Computed values

Compound	System	Theory	Al–OOH distance [angstrom]	Shortest Al–O(water) distance [angstrom]	Longest Al–O(H2O) bond [angstrom]
[Al(OH)(H₂O)₅]²⁺ complex in water	octahedral, singlet	B3LYP-D4/C-PCM with no outer waters	1.768	1.934	1.957